LAK on r²SCAN geometries predicts that an O atom (neighbours Ga at 1.90 Å (which has 5 O), Zn at 1.98 Å (5 O), In at 2.10 Å (4 O); H at 2.25 Å; 2.25 Å from the defect) at an O vacancy holding two H (charge +1; as two H on metals; the missing O was bonded to 2 In, 1 Ga and 1 Zn; nearest metals In at 2.1 Å, Zn at 2.2 Å, Ga at 2.3 Å, In at 2.7 Å and Zn at 3.1 Å) in non-crystalline InGaZnO$_4$ (remark: a learned potential made the glass; the structure isn't a minimum in HSE06; this form is never the stable one in HSE06) has an isotropic ¹⁷O hyperfine coupling of -46.6 MHz, a principal ¹⁷O hyperfine value (smallest in size) of -28.1 MHz, a principal ¹⁷O hyperfine value (middle in size) of -28.9 MHz and a principal ¹⁷O hyperfine value (largest in size) of -82.9 MHz.